According to RPBE, Ag at the Σ13 (431)[-111] symmetric tilt grain boundary in fcc Cu (one solute atom per 0.98 nm²) (remark: only its sign in r2SCAN was checked against measurements) has a ΔW<sub>sep</sub> per solute atom (Rice-Wang), solute at the most stable site of either fracture surface, negative for embrittlement of -0.23 eV.

At the transition-state theory on optB88-vdW//r2SCAN+rVV10 level, the reaction O-H* + MoCl5 → O-MoCl4* + HCl at a full inhibitor layer of butanoic acid (bound by nPrCOOH + OH* → C4H7O2* + H2O; 3.4 per nm²), less one molecule per cell, on amorphous SiO<sub>2</sub> with 4.1 OH per 100 Å² of surface (10 Pa gas pressure, 1.45 nm² cell) (remark: not checked against measurements; an unconfirmed saddle; one patch of a glass that a learned potential made; the separated products may be too high; the slab has a lower form; with estimated vibrations) shows a log10 of the net rate per site in s⁻¹ at 250 °C, ignoring competing reactions of 2.7, a log10 of the net rate per site in s⁻¹ at 400 °C, ignoring competing reactions of 2.0 and a log10 of the net rate per site in s⁻¹ at 550 °C, ignoring competing reactions of 1.5.

At the DD-PBE0 on HSE06 geometries level, a native Zr interstitial (Zr<sub>i</sub>) in m-zirconia (charge -1, spin 1/2, about C1 symmetry, nucleus: Zr with 7 O at 2.14 to 2.31 Å and 1 Zr at 2.67 Å, with the most spin) (remark: not checked against measurements) shows a C<sub>Q</sub>(⁹¹Zr) of 30.5 MHz.

At the r2SCAN+rVV10 level, the reaction Si-H + HF → Si-F + H2 of one molecule with one Si-H bond in hydrogenated amorphous silicon carbonitride (SiCN:H) with 21% H (modelled as Si46N32C26H28) (at one 1.49 Å bond picked as typical, with the attacked Si bonded to H at 1.49, N at 1.87, C at 1.88 and C at 1.98 Å, and the leaving H to 1 Si, before the molecule comes) (remark: the glass is a bond-switching model) shows a q<sub>Bader</sub>(attacked Si) of 2.74 e and a net atomic charge of the leaving H from Bader analysis of -0.67 e.

At the r2SCAN+rVV10 level, a slab model of the orthorhombic Pca21 HfO<sub>2</sub> (010) surface (free-standing, 6 cation layers) (polar axis along c, each face with 1 extra O in peroxide form per 26 Å² surface cell) (remark: not checked against measurements; rough) shows an energy of an S = 1 state with respect to the S = 0 state of 3.9 eV.

At the HSE06-D3(BJ) on r2SCAN+rVV10 geometries level, a parallel-aligned MoSe<sub>2</sub> bilayer with the top layer shifted halfway from AbA BcB to AbA CaC stacking (at 4 GPa vertical pressure, sites listed from the bottom up, capitals for anions) (remark: not checked against measurements; sensitive to the layer spacing, which this method didn't relax) shows an energy (enthalpy) difference with respect to the AbA BcB configuration of 57.42 meV per unit cell.

At the r2SCAN+rVV10 level, the band of the Si-H stretch of SiH bonded to three Si (2 modes per cell) at the reacting site before the step H* + H* → H2(g) (at two bonded surface atoms (Si-H and Si-H)) on H-terminated Si(110) (supercell cross-section 1.3 nm²) (remark: not checked against measurements; this method's intensities are noisy on Si and Ge, and weak ones by twofold or more) shows an IR band intensity per simulation cell (electric field along the surface normal) of 21 km/mol.

According to DFT-r2SCAN, a Zn atom (bonded to 4 O at 1.86 to 2.09 Å) in a-InGaZnO<sub>4</sub> (cooling rate 3 K/ps) (pristine, quenched model 2) (remark: such values missed their lab check; a learned potential made the glass) has a ⁶⁷Zn quadrupolar coupling constant C_Q of -26.6 MHz and a η<sub>Q</sub> of 0.81.

At the rev-vdW-DF2 level, a bilayer of WSSe (S-W-Se from the bottom) sliding from AbA BaB to AbA CbC stacking (stacking listed bottom to top, anions in uppercase) (remark: not checked against measurements; sensitive to the choice of valence shells) shows an E<sub>b</sub> per unit area between layers stacked AbA BaB of 22.88 meV/Å², a sliding barrier E<sub>b</sub> from the AbA BaB state of 26.59 meV per unit cell, an interlayer sliding barrier per unit area starting from the AbA BaB configuration of 2.936 meV/Å², an energy barrier for sliding out of the AbA CbC configuration of 4.02 meV per unit cell and a peak shear stress τ<sub>peak</sub> for interlayer slip from AbA BaB stacking of 622 MPa.

At the ωB97X-D3(BJ) level, gaseous SiH(NMe2)3 (name: tris(dimethylamino)silane (3DMAS)) shows a center–ligand internuclear distance R(Si–H) of 1.490 angstrom, a center–ligand internuclear distance R(Si–N) of 1.720 angstrom, a smallest H–Si–N bond angle of 104 degrees, a widest H–Si–N angle of 117 degrees, a minimum bond angle θ(N–Si–N) of 106 degrees and a largest N–Si–N bond angle of 119 degrees.

According to HSE06-D3(BJ)//r2SCAN+rVV10, the reaction ScI3* → Sc vacancy + ScI3(g) at a top Sc atom (originally bonded to 5 F) on ScF<sub>3</sub>(100), fivefold site (1.62 nm^2 surface supercell) (remark: not checked against measurements; a state may be metastable; the vacancy's form may be peculiar to r2SCAN+rVV10) has a desorption energy of the etching product of 5.14 eV.

At the DFT-HSE06 level, a Ge DB backed by three Ge atoms near the Ge(001)/SiO<sub>2</sub> interface (0.7 Å into the Ge from interface 1, total charge +1, reaction: Ge-H + H on an anion → bare Ge + H2) (remark: one path at one site in one model; the reactants have a lower arrangement; not checked against measurements) shows a forward activation energy of 0.64 eV and an energy of reaction (final minus initial state) of 0.33 eV.